Relaxed structures from a DFT study of these cases:
- solid Bi(C10H21O)3 (C10H21O has SMILES CC(C)C([O-])(C(C)C)C(C)C); molecular crystal
- gaseous Bi(C10H21O)3 (C10H21O has SMILES CC(C)C([O-])(C(C)C)C(C)C)

They can include metastable forms, forms that only their symmetry keeps from distorting, and reference structures, such as a clean host or a free molecule. Many lattices were held, and may come from another functional.

The crystal (Bi(C10H21O)3), relaxed in rev-vdW-DF2 with the lattice free:
{"group": "P2_1/c", "cell": {"a": 7.464, "b": 11.217, "c": 37.129, "beta": 90.9}, "sites": [["Bi", "4e", 0.1211, 0.1998, 0.8735], ["C", "4e", 0.0165, 0.6642, 0.4502], ["C", "4e", 0.0297, 0.0699, 0.3114], ["C", "4e", 0.0327, 0.2232, 0.7448], ["C", "4e", 0.0366, 0.1346, 0.1419], ["C", "4e", 0.0417, 0.5569, 0.425], ["C", "4e", 0.106, 0.5865, 0.386], ["C", "4e", 0.1166, 0.2431, 0.6329], ["C", "4e", 0.1216, 0.1869, 0.7808], ["C", "4e", 0.1275, 0.5201, 0.5715], ["C", "4e", 0.1367, 0.1574, 0.4769], ["C", "4e", 0.1375, 0.028, 0.4225], ["C", "4e", 0.1726, 0.0546, 0.7794], ["C", "4e", 0.1877, 0.0483, 0.1525], ["C", "4e", 0.2064, 0.0948, 0.292], ["C", "4e", 0.2575, 0.0958, 0.4495], ["C", "4e", 0.2672, 0.6767, 0.3887], ["C", "4e", 0.2713, 0.2277, 0.2959], ["C", "4e", 0.345, 0.0028, 0.305], ["C", "4e", 0.349, 0.7044, 0.352], ["C", "4e", 0.3605, 0.6943, 0.1167], ["C", "4e", 0.3964, 0.182, 0.4321], ["C", "4e", 0.4032, 0.6496, 0.01], ["C", "4e", 0.4163, 0.6313, 0.414], ["C", "4e", 0.4165, 0.0052, 0.5892], ["C", "4e", 0.4378, 0.6439, 0.7114], ["C", "4e", 0.462, 0.2405, 0.2791], ["C", "4e", 0.468, 0.7367, 0.0393], ["C", "4e", 0.4708, 0.1469, 0.9785], ["C", "4e", 0.4716, 0.2162, 0.2385], ["C", "4e", 0.4989, 0.116, 0.4014], ["H", "4e", 0.0084, 0.1315, 0.0223], ["H", "4e", 0.0136, 0.1935, 0.8011], ["H", "4e", 0.0138, 0.1749, 0.6273], ["H", "4e", 0.0182, 0.0205, 0.6951], ["H", "4e", 0.0299, 0.0961, 0.4855], ["H", "4e", 0.0313, 0.6885, 0.2543], ["H", "4e", 0.0399, 0.0875, 0.4087], ["H", "4e", 0.0415, 0.6457, 0.3334], ["H", "4e", 0.0492, 0.0009, 0.7768], ["H", "4e", 0.0495, 0.072, 0.3409], ["H", "4e", 0.0562, 0.5381, 0.937], ["H", "4e", 0.072, 0.2369, 0.465], ["H", "4e", 0.0731, 0.6582, 0.7621], ["H", "4e", 0.0793, 0.6321, 0.1959], ["H", "4e", 0.1004, 0.2185, 0.0578], ["H", "4e", 0.1286, 0.2235, 0.7226], ["H", "4e", 0.1301, 0.5595, 0.5442], ["H", "4e", 0.1336, 0.7234, 0.4518], ["H", "4e", 0.1372, 0.5416, 0.6587], ["H", "4e", 0.1387, 0.5945, 0.5908], ["H", "4e", 0.1541, 0.5035, 0.4362], ["H", "4e", 0.1821, 0.0786, 0.263], ["H", "4e", 0.199, 0.2112, 0.6559], ["H", "4e", 0.2054, 0.2475, 0.6095], ["H", "4e", 0.2105, 0.1862, 0.5012], ["H", "4e", 0.2117, 0.5202, 0.9017], ["H", "4e", 0.215, 0.739, 0.8998], ["H", "4e", 0.2357, 0.6967, 0.1004], ["H", "4e", 0.244, 0.0252, 0.8039], ["H", "4e", 0.2505, 0.033, 0.0748], ["H", "4e", 0.2542, 0.7486, 0.3334], ["H", "4e", 0.2546, 0.0809, 0.1773], ["H", "4e", 0.2551, 0.0348, 0.7557], ["H", "4e", 0.2852, 0.5868, 0.8047], ["H", "4e", 0.2895, 0.6895, 0.995], ["H", "4e", 0.2918, 0.0401, 0.132], ["H", "4e", 0.2928, 0.658, 0.715], ["H", "4e", 0.2976, 0.5045, 0.0715], ["H", "4e", 0.3274, 0.6568, 0.1433], ["H", "4e", 0.3367, 0.0278, 0.4641], ["H", "4e", 0.3495, 0.7382, 0.555], ["H", "4e", 0.3574, 0.5638, 0.0208], ["H", "4e", 0.3615, 0.1605, 0.9977], ["H", "4e", 0.3701, 0.0477, 0.6142], ["H", "4e", 0.3762, 0.6257, 0.4424], ["H", "4e", 0.3872, 0.7081, 0.2694], ["H", "4e", 0.3897, 0.0217, 0.3329], ["H", "4e", 0.3945, 0.0998, 0.3806], ["H", "4e", 0.3963, 0.622, 0.3391], ["H", "4e", 0.4035, 0.1332, 0.2304], ["H", "4e", 0.4091, 0.7141, 0.6209], ["H", "4e", 0.4133, 0.2101, 0.7226], ["H", "4e", 0.4154, 0.608, 0.5062], ["H", "4e", 0.426, 0.0816, 0.9583], ["H", "4e", 0.4593, 0.5419, 0.4055], ["H", "4e", 0.4594, 0.6185, 0.6832], ["H", "4e", 0.4602, 0.6697, 0.2072], ["H", "4e", 0.464, 0.5009, 0.788], ["H", "4e", 0.4646, 0.7354, 0.8555], ["H", "4e", 0.4675, 0.1919, 0.0869], ["H", "4e", 0.477, 0.5688, 0.7288], ["H", "4e", 0.4904, 0.5677, 0.9236], ["H", "4e", 0.491, 0.1313, 0.5096], ["O", "4e", 0.1838, 0.0184, 0.8699], ["O", "4e", 0.3051, 0.247, 0.8334], ["O", "4e", 0.3086, 0.2164, 0.9161]]}

A free molecule (1 Bi, 30 C, 63 H and 3 O atoms), relaxed in rev-vdW-DF2:
97
pbc="F F F"
H -1.736 -0.008 -4.765
H -2.082 1.113 -3.432
H -1.523 -0.548 -3.107
H 1.918 -0.113 -4.67
H 0.418 -0.865 -5.245
H 1.002 -1.183 -3.591
H -1.594 4.167 -2.417
H -1.151 3.23 -3.86
H 0.044 4.296 -3.076
H -0.712 3.505 -0.08
H 0.878 3.867 -0.781
H 0.585 2.299 0.032
H 1.427 3.398 -4.44
H 2.359 1.979 -4.969
H 3.175 3.323 -4.155
H 4.193 1.706 -2.656
H 3.285 0.261 -3.155
H 3.241 0.791 -1.462
H 3.648 1.174 2.258
H 2.137 0.994 1.326
H 3.684 0.46 0.636
H 2.759 0.156 4.133
H 2.214 -1.525 4.224
H 1.17 -0.286 3.471
H 4.74 -2.198 -1.028
H 4.843 -1.383 0.54
H 4.595 -3.142 0.466
H 2.64 -2.858 -2.057
H 1.148 -3.051 -1.119
H 2.554 -4.058 -0.75
H 0.231 -4.716 2.202
H 0.99 -4.649 0.605
H -0.245 -3.444 1.071
H 2.587 -4.773 3.163
H 3.7 -3.408 2.933
H 3.337 -4.508 1.58
H -1.871 -2.408 3.129
H -2.156 -0.847 3.916
H -0.86 -1.013 2.692
H -4.646 -0.769 3.182
H -4.253 -2.435 2.725
H -5.061 -1.369 1.561
H -4.783 2.195 -1.094
H -3.042 2.37 -0.764
H -4.247 2.923 0.429
H -3.29 -0.167 -1.546
H -5.05 -0.134 -1.389
H -4.117 -1.339 -0.483
H -4.778 1.796 2.764
H -3.696 2.768 3.783
H -3.789 1.017 4.026
H -1.125 2.749 3.364
H -0.451 1.431 2.375
H -1.269 1.075 3.922
H 0.104 1.564 -4.629
H -1.246 1.874 -1.691
H 2.136 2.874 -2.042
H 3.85 -1.321 2.396
H 2.642 -1.004 -0.577
H 1.238 -2.763 2.987
H -2.672 -1.658 1.011
H -4.913 0.636 0.93
H -2.624 2.529 1.621
O 0.846 0.393 -1.544
O 0.799 -1.129 1.068
O -1.577 0.566 0.454
Bi -0.487 -0.911 -0.564
C -1.396 0.326 -3.772
C 0.905 -0.408 -4.368
C -0.781 3.59 -2.888
C 0.141 3.063 -0.62
C 2.25 2.725 -4.165
C 3.257 1.143 -2.499
C 3.1 0.517 1.564
C 2.21 -0.627 3.588
C 4.328 -2.185 -0.005
C 2.248 -3.042 -1.043
C 0.615 -4.029 1.431
C 2.903 -3.993 2.451
C -1.879 -1.318 2.961
C -4.298 -1.399 2.351
C -4.016 2.138 -0.305
C -4.116 -0.294 -0.828
C -3.793 1.805 3.256
C -1.289 1.712 3.026
C 0.07 0.775 -3.859
C -0.346 2.46 -1.945
C 2.063 2.065 -2.788
C 2.866 -0.852 2.218
C 2.805 -1.977 -0.085
C 1.695 -3.133 2.056
C -2.899 -0.983 1.865
C -4.005 0.731 0.31
C -2.628 1.641 2.273
C 0.644 1.409 -2.548
C 2.049 -1.818 1.279
C -2.775 0.458 1.251

A free molecule (1 Bi, 30 C, 63 H and 3 O atoms), relaxed in rev-vdW-DF2:
97
pbc="F F F"
H -1.694 -0.426 -4.764
H -2.11 0.798 -3.547
H -1.501 -0.805 -3.059
H 0.511 -1.21 -5.16
H 1.037 -1.402 -3.468
H 1.965 -0.377 -4.578
H -1.748 3.934 -2.738
H -1.255 2.906 -4.099
H -0.106 4.066 -3.385
H -0.885 3.478 -0.347
H 0.702 3.845 -1.05
H 0.451 2.332 -0.126
H 1.314 3.103 -4.699
H 2.325 1.69 -5.076
H 3.056 3.145 -4.381
H 4.122 1.726 -2.731
H 3.286 0.193 -3.073
H 3.197 0.905 -1.45
H 3.545 1.447 2.271
H 2.04 1.162 1.356
H 3.609 0.685 0.672
H 2.691 0.45 4.179
H 2.253 -1.258 4.327
H 1.135 -0.114 3.531
H 4.842 -1.986 -0.878
H 4.884 -1.091 0.649
H 4.735 -2.863 0.659
H 2.792 -2.791 -1.897
H 1.303 -3.026 -0.966
H 2.755 -3.942 -0.544
H 0.43 -4.607 2.404
H 1.202 -4.561 0.812
H -0.098 -3.404 1.221
H 2.776 -4.509 3.385
H 3.818 -3.095 3.12
H 3.531 -4.258 1.803
H -1.846 -2.348 3.201
H -2.154 -0.767 3.939
H -0.855 -0.952 2.721
H -4.642 -0.745 3.206
H -4.228 -2.419 2.804
H -5.052 -1.404 1.607
H -4.829 2.064 -1.172
H -3.09 2.277 -0.853
H -4.301 2.852 0.323
H -3.286 -0.293 -1.538
H -5.048 -0.275 -1.396
H -4.11 -1.436 -0.441
H -4.815 1.803 2.692
H -3.748 2.828 3.674
H -3.816 1.086 3.982
H -1.177 2.826 3.263
H -0.483 1.486 2.317
H -1.296 1.17 3.875
H 0.08 1.228 -4.731
H -1.332 1.708 -1.84
H 1.996 2.848 -2.254
H 3.875 -1.024 2.495
H 2.678 -0.884 -0.492
H 1.327 -2.576 3.124
H -2.66 -1.68 1.062
H -4.933 0.573 0.901
H -2.67 2.525 1.524
O 0.829 0.336 -1.557
O 0.831 -1.036 1.14
O -1.597 0.539 0.426
Bi -0.456 -0.958 -0.502
C -1.388 0.009 -3.799
C 0.949 -0.682 -4.298
C -0.91 3.35 -3.153
C -0.008 3.028 -0.84
C 2.163 2.501 -4.349
C 3.211 1.141 -2.52
C 3.027 0.742 1.602
C 2.194 -0.385 3.66
C 4.42 -1.946 0.14
C 2.399 -2.956 -0.88
C 0.788 -3.93 1.61
C 3.059 -3.738 2.651
C -1.87 -1.264 2.999
C -4.288 -1.397 2.396
C -4.059 2.045 -0.384
C -4.117 -0.404 -0.823
C -3.831 1.844 3.184
C -1.325 1.777 2.959
C 0.061 0.504 -3.899
C -0.452 2.311 -2.123
C 1.98 1.968 -2.918
C 2.868 -0.616 2.3
C 2.889 -1.827 0.04
C 1.813 -2.957 2.211
C -2.895 -0.98 1.894
C -4.026 0.661 0.279
C -2.662 1.661 2.208
C 0.591 1.263 -2.636
C 2.111 -1.656 1.39
C -2.792 0.441 1.229
